MoVNb$_{3}$ [C2/m]
functional: r²SCAN
states at the Fermi level per eV per atom of its element (Nb 4d): 0.77
states at the Fermi level per eV per atom of its element (V 3d): 1.04
states at the Fermi level per eV per atom of its element (Mo 4d): 0.53